Simulation summary

We ran MACE-MPA-0 (machine-learned potential) on TiAg₃Te₄ [P4̄3m] and found that its longitudinal speed of sound in a polycrystal is 1.857 km/s, its transverse speed of sound in a polycrystal is 1.066 km/s and its elastic Debye temperature is 107.8 K.
We ran HSE06 on ordered CdS₀.₂₅Se₀.₇₅ [P4̄m2] and found that its calculated smallest direct gap is 1.623 eV.